First-principles data

PaS2Cl (Cmcm, No. 63) / r2SCAN+rVV10 / electron m* (∥ a) 4.0 mₑ / effective mass of electrons along the crystallographic c axis 6.3 mₑ / electron m* (∥ b) 30 mₑ
CsKFe4S6 (Amm2) / r2SCAN / electron m* (∥ a) 14 mₑ / electron m* (∥ b) 20 mₑ / effective mass of electrons along the crystallographic c axis 28 mₑ
SrIrO4 (C2/c, No. 15) / r2SCAN / conduction-band effective mass at 25° from the c axis 1.5 mₑ / electron m* (∥ b) 3.5 mₑ / me* (25° from a*) 4.2 mₑ
Ag2AlF5 (Immm) / r2SCAN / electron m* (∥ a) 0.52 mₑ / electron m* (∥ b) 0.53 mₑ / effective mass of electrons along the crystallographic c axis 0.74 mₑ
C11H15N3O3 (P21) / r2SCAN+rVV10 / electron effective mass in a direction tilted 2 degrees from the a axis 4.3 mₑ / me* at 2° from the ab-plane normal 34 mₑ / electron m* (∥ b) 44 mₑ
CaMoSiO5 (C2/c, No. 15) / r2SCAN+U / conduction-band effective mass at 2° from the c axis 0.75 mₑ / me* (2° from a*) 5.6 mₑ
ThS2Br2 (C2/m) / r2SCAN+rVV10 / electron m* at 3° relative to [101] 1.6 mₑ / electron m* (∥ b) 4.7 mₑ / electron m* at 2° relative to [10−1] 6.0 mₑ
FrBiS2 (R-3m, No. 166) / r2SCAN+rVV10 / electron effective mass in the ab plane 0.19 mₑ / effective mass of electrons along the crystallographic c axis 1.2 mₑ
K2MgSi4O10 (P-1, No. 2) / r2SCAN / electron effective mass in a direction tilted 14 degrees from the a axis 0.50 mₑ / effective electron mass at 4° to the b* axis 0.51 mₑ / electron m* at 14° relative to [101] 0.55 mₑ
CsCuGeF6 (C2) / r2SCAN / me* (8° from a*) 0.59 mₑ / electron m* (∥ b) 0.73 mₑ / conduction-band effective mass at 8° from the c axis 0.82 mₑ
C10H14S2 (C2/c, No. 15) / r2SCAN+rVV10 / electron m* at 17° relative to [101] 0.78 mₑ / electron m* (∥ b) 0.96 mₑ / electron m* at 10° relative to [10−1] 2.5 mₑ
BaCa2Bi2 (P-3m1, No. 164) / r2SCAN+rVV10 / electron effective mass in the ab plane 0.45 mₑ / effective mass of electrons along the crystallographic c axis 1.0 mₑ